{"compound": "IGZO", "space_group": "P2/m, monoclinic", "system": "N–N defect pair (N_O–N_O), Ga and Zn ordered in rows, charge +1, spin 1/2, on the O site with 2 Ga and 2 Zn at a mean 1.99 Å and the O site with 2 Ga and 2 Zn at a mean 1.99 Å, about C2h symmetry, nucleus: Ga with 3 O at 1.80 to 1.87 Å and 1 N at 1.85 Å, 1.85 Å from the atom with the most spin, mean of 2 alike", "method": "HSE06", "remark": "the isotropic part lacks core polarization", "isotropic hyperfine parameter a(⁶⁹Ga) [MHz]": -58.2, "Ga-69 dipolar hyperfine constant A_dip (A∥ = A_iso + 2A_dip) [MHz]": 2.02}